| compound | space group | case | theory | remark | result |
|---|---|---|---|---|---|
| gas-phase dissociative ionization e⁻ + SnMe2(iPr) → SnMe(iPr) + CH3⁺ + 2 e⁻ | - | - | PBE0-D3(BJ)//ωB97X-D3(BJ) | not checked against measurements | thermochemical threshold energy at 0 K 11.74 eV |
| interstitial hydrogen in amorphous indium gallium zinc oxide (In:Ga:Zn = 2:1:1) | - | 171-atom sample no. 8 | DD-PBE0 + transition-state theory with r²SCAN prefactors | a learned potential made the glass; the activation energy is too high, to judge by measurements | log10 of the defect's diffusivity in cm²/s (charge +1, at 100 °C) -23.3; log10 of the defect's diffusivity in cm²/s (charge +1, at 200 °C) -18.7; log10 of the defect's diffusivity in cm²/s (charge +1, at 300 °C) -15.7; log10 of the defect's diffusivity in cm²/s (charge +1, at 400 °C) -13.6 |
| wurtzite GaN | P63mc | Li atom occupying a Ga lattice site, charge 0, spin 1, about Cs symmetry, nucleus: Ga with 4 N at 1.92 to 1.94 Å, 1.94 Å from the atom with the most spin, mean of 3 alike | PBEsol on HSE06 geometries | the isotropic part lacks core polarization | isotropic ⁶⁹Ga hyperfine coupling a -35.3 MHz; axial ⁶⁹Ga hyperfine coupling b (A∥ = a + 2b) 0.97 MHz |
| amorphous HfO2 with 6.7 OH/nm² | - | tetrakis(dimethylamido)hafnium adsorbed on a full inhibitor layer of methoxytrimethylsilane (bound by SiMe3(OMe) + H* → SiC3H9* + CH4O; 2.5 per nm²), 1.19 nm² cell | ωB97M-V//r²SCAN+rVV10 | not checked against measurements; one patch of a glass that a learned potential made | molecular adsorption energy (negative if bound) -1.05 eV |
| Re | P63/mmc | Mo impurity | optB86b-vdW on r²SCAN geometries | the same calculation in r2SCAN missed its lab check on differences between solutes | equilibrium activation energy of diffusion by vacancies, from its most stable site 4.90 eV |
| appearance of Cl⁺ from gaseous TaFCl2 under electron impact (co-products: TaFCl + 2 e⁻) | - | - | r²SCAN-D4//ωB97X-D3(BJ) | not checked against measurements; a ground state's spin is unsure | thermochemical threshold energy at 0 K 17.98 eV |
| oxygen vacancy in a metal-insulator-metal structure with amorphous Al2O3 and Mo(110) electrodes | - | 8.9 Å from the electrode's outer plane at interface 1, in the amorphous Al2O3, at a site bonded to 3 Al, 8.9×10¹³ per cm² | r²SCAN | one site in one model; not checked against measurements | formation energy at the electrode's Fermi level (against O2 molecules) 6.76 eV; scavenging energy to move this site's O into the electrode (negative if favourable) (between the electrode's inner atoms) 6.01 eV; energy to move this site's O to the nearer interface (negative if favourable) 2.25 eV |
| amorphous multicomponent oxide with In, Ga and Zn cations in a mole ratio of 1:4:1 | - | O atom (bonded to 1 In and 2 Ga; 2.59 Å from the defect) at an O vacancy holding one H (charge -1; as H on metal; the missing O was bonded to 1 In and 2 Ga; nearest metals Ga at 1.4 Å, In at 1.9 Å, Ga at 2.1 Å, In at 3.4 Å and Ga at 3.5 Å) | LAK on r²SCAN geometries | such values missed their lab check; a learned potential made the glass; metals trap two of the electrons, and in HSE06 such forms are almost never as stable as charge +1 | quadrupole coupling C_Q of ¹⁷O 4.96 MHz |
| splitting of adsorbed CH3CH2CH into adsorbed CH3CH2C and one hydrogen adatom on the silicon-terminated (10-11) plane of hexagonal MoSi2 | - | - | r²SCAN+rVV10//rev-vdW-DF2 | the same calculation in rev-vdW-DF2 missed its lab check | activation barrier from the adsorbed reactant 0.89 eV |
| elementary step CF3C(O)2CHC(O)CF2O* + * → CF3C(O)2CHC(O)CFO* + F* on Cu(111) | - | - | harmonic transition-state theory on RPBE//rev-vdW-DF2 | the saddle is mainly another motion than the bond's breaking | log10 of the forward rate constant in s⁻¹ (200 °C) 10.8; log10 of the forward rate constant in s⁻¹ (300 °C) 11.1; log10 of the forward rate constant in s⁻¹ (400 °C) 11.3; log10 of the backward rate constant in s⁻¹ (300 °C, per site at unit coverages) 3.4 |
| P42/nmc-phase ZrO2 whose cation sites are 6.25% Mg and whose O sites are 3.12% vacant, the vacancies compensating the dopant | - | stress-free, one quasi-random Zr30Mg2O62 cell | r²SCAN | not checked against measurements | mean optical permittivity 4.92 |
| β-Si3N4(0001) with 6.0 OH and 6.0 NH per nm², carrying the product of Mo(CO)6 → Mo(CO)5* + CO | - | reaction Mo(CO)5* + H2 → Mo(CO)4(H2)* + CO, 1.50 nm² cell | r²SCAN+rVV10 | not checked against measurements; the slab has a lower form | reaction energy (from the separated reactants to the adsorbed products) 0.77 eV; reaction energy (from the separated reactants to the separated products) 0.99 eV; desorption energy of the gaseous product 0.22 eV |
| (2×2) phase of fcc-site O on Ir(111) at 1/4 ML coverage | - | surface Ir atom (bonded to 9 Ir, and to C of the adsorbate; 1.2 Å below the adsorbate-free surface's top heavy atom; one of 2 alike) beside reacted Mo(CO)6 (split into C5MoO5 (on Ir and O) and CO (on Ir)), coverage 0.98 per nm² | RPBE ΔSCF on r²SCAN+rVV10 geometries | its lab check passed, but had no case like this; other products may be lower | core-level Ir 4f7/2 binding energy (from the Fermi level, calibrated to one measured line) 60.40 eV; core-level Ir 4f7/2 binding-energy shift (relative to the substrate's own line) -0.41 eV |
| AlN (wurtzite), Sc content 33.3% of cation sites | - | (0001) film at 0% biaxial strain, one quasi-random Al32Sc16N48 cell, uniform polarization reversal through the layered hexagonal structure | r²SCAN | not checked against measurements | switching barrier 240.8 meV per formula unit; energy of the reversed state relative to the start, with the dopants left in place 1.3 meV per formula unit |
| TiSi2 | Fddd | unsupported (001) film with a thickness of 0.64 nm, made, with a the shortest axis and c the longest, 3 atomic layers, with 5.1 H atoms/nm² adsorbed in an ordered layer on the top face | PBEsol on rescaled r²SCAN geometries | not checked against measurements | adsorption energy per H atom (against ½ H2, negative if bound, without zero-point energy) -0.13 eV |
| H adatom on Co/Si-terminated CoSi(100) at an initial Si adatom coverage of 13.7 nm⁻² | - | 1.17 nm² cell | rev-vdW-DF2 | - | shortest bond from adsorbate H to surface Si 1.50 Å |
| alpha-Al2O3 | R-3c | Ru on Al's site, net spin 3 μB at charge +2 and 2 μB at charge +1 | HISS | such values missed their lab check | relaxation energy (charge +2, from the geometry of charge +1) 1.07 eV; Huang Rhys factor (charge +2, from the geometry of charge +1) 12; effective phonon energy (charge +2, along the +2/+1 configuration coordinate) 79 meV; relaxation energy (charge +1, from the geometry of charge +2) 1.10 eV; Huang Rhys factor (charge +1, from the geometry of charge +2) 12; effective phonon energy (charge +1, along the +2/+1 configuration coordinate) 81 meV |
| isolated system of one neutral strontium atom and one neutral palladium atom | - | lowest electronic state found, head-on collision, by centre-of-mass energy | scalar-relativistic PBE0 | not checked against measurements | distance of closest approach (at 1000 eV) 0.671 Å; distance of closest approach (at 3000 eV) 0.4746 Å |
| interstitial oxygen in amorphous indium gallium zinc oxide (In:Ga:Zn = 4:1:1) | - | at a site where it rests at charge 0 as a peroxide ion, with O bonded to Zn at 2.01 Å, In at 2.21 Å, In at 2.65 Å, and O bonded to In at 2.20 Å, In at 2.26 Å, Fermi level at the conduction band minimum, against ½O2 | HISS | a learned potential made the glass; not checked against measurements, and a related check on crystals missed; a single hole may be bound too weakly; one site in one model; includes a lasting rearrangement of the glass | formation energy (charge -1) -0.16 eV |
| α-cristobalite SiO2(101) with 4.9 single silanols per nm² | - | reaction O-H* + AlMe2(OiPr) → O-AlMe2* + iPrOH (first ligand exchange), 1.63 nm² cell | rev-vdW-DF2//r²SCAN+rVV10 | r2SCAN+rVV10 missed its lab check on barriers | activation barrier (from the adsorbed state) 0.19 eV; transition-state energy (relative to the separated reactants) -1.27 eV; reverse barrier (from the adsorbed products) 0.71 eV; overall barrier (largest rise from any state to a later one, desorption included) 1.27 eV |
| gas-phase dissociative electron attachment e⁻ + SiH(NHMe) → SiH⁻ + NHMe | - | - | CCSD(T)//ωB97X-D3(BJ) | not checked against measurements | thermochemical threshold energy at 0 K 3.08 eV |
| an isolated pair of neutral Cd and Ba atoms | - | lowest electronic state found, relative to the separate atoms | scalar-relativistic Hartree-Fock | not checked against measurements | interaction energy (0.35 Å apart) 9662.9 eV; interaction energy (0.4 Å apart) 6758.3 eV; interaction energy (0.45 Å apart) 4882.0 eV; interaction energy (0.5 Å apart) 3606.8 eV; interaction energy (0.6 Å apart) 2026.6 eV; interaction energy (0.7 Å apart) 1195.7 eV |
| isolated system of one neutral indium atom and one neutral rhenium atom | - | lowest electronic state found, the interaction energy over the bare nuclei's repulsion | scalar-relativistic r²SCAN | not checked against measurements | screening function (0.4 Å apart) 0.0615; screening function (0.45 Å apart) 0.0478; screening function (0.5 Å apart) 0.0378; screening function (0.6 Å apart) 0.0247; screening function (0.7 Å apart) 0.0165; screening function (0.8 Å apart) 0.0111 |
| Si at the Σ5 (001) twist GB in fcc Rh | - | one solute atom per 0.72 nm² | GGA-PBEsol | only its sign in r2SCAN was checked against measurements | Rice-Wang change in the work of separation per solute atom (negative if embrittling) (solute left where the cleavage finds it) 0.02 eV |
| amorphous multicomponent oxide with In, Ga and Zn cations in a mole ratio of 1:3:2 | - | Zn atom (neighbours O at 1.95, 1.95, 2.17, 2.17 and 2.21 Å; nearest metal Ga at 2.94 Å), defect-free, quenched sample 2 | r²SCAN | not checked against measurements; a learned potential made the glass | initial-state Zn 1s binding-energy shift (relative to its element's mean in the defect-free film) 0.14 eV |
| gas-phase reaction PdCl2(PMe3)2 → PdCl2(PMe3) + PMe3 | - | - | a collision-limit estimate on ωB97M-V//PBE0-D3(BJ) | not checked against measurements | log10 of an upper bound on the high-pressure rate constant in s⁻¹ (200 °C) 0.3; log10 of an upper bound on the high-pressure rate constant in s⁻¹ (300 °C) 3.6; log10 of an upper bound on the high-pressure rate constant in s⁻¹ (400 °C) 5.9 |
| 3C-SiC | - | Co atom occupying a C lattice site, charge +1, Co relaxed off the site, like an interstitial beside a vacancy | HSE | from a small supercell, whose images affect the defect strongly; rough, as a distortion around the defect is nearly unstable | stretching force constant between Co and Si (the 3 nearest Si among the neighbors of Co and of its starting site) 12.7 eV/Å²; stretching force constant between Co and C (the 3 nearest C among the neighbors of Co and of its starting site) 4.3 eV/Å²; stretching force constant between Co and Si (the 4th nearest Si among the neighbors of Co and of its starting site) -3.5 eV/Å² |
| clean p(2×2)-reconstructed Si(100) surface with asymmetric dimers | - | reaction PCl3 → PCl2* + Cl*, 1.18 nm² cell | HSE06-D3(BJ)//r²SCAN+rVV10 | not checked against measurements | reaction energy (from the separated reactants to the adsorbed products) -3.40 eV |
| an isolated pair of neutral C and N atoms | - | lowest electronic state found, head-on collision, by centre-of-mass energy | scalar-relativistic LDA | not checked against measurements | distance of closest approach (at 1000 eV) 0.204 Å; distance of closest approach (at 3000 eV) 0.1086 Å |
| bare Al(111) | - | Cl atom (bonded to Al, and to Al of the surface) of intact adsorbed AlMe2Cl, coverage 0.91 per nm² | RPBE ΔSCF on r²SCAN+rVV10 geometries | its lab check passed, but had no case like this | core-level Cl 2p3/2 binding energy (from the Fermi level, calibrated to one measured line) 199.23 eV |
| MoO2I2* + Zn* → MoO2I* + ZnI* on Mo(110) | - | - | r²SCAN+rVV10//rev-vdW-DF2 | this method puts whole depositions too far uphill; a bond is so stretched that an adsorbate may be little more than its pieces | reaction energy (each species adsorbed separately) -0.02 eV |
| antipolar orthorhombic (Pbca) ZrO2 with Ca on 3.12% of the cation sites and compensating vacancies on 1.56% of the O sites | - | clamped to the polar phase's (001) plane at -3% biaxial strain, in its own lowest orientation, one quasi-random Zr31CaO63 cell | LDA | not checked against measurements | computed band gap (counting any defect levels) 3.63 eV |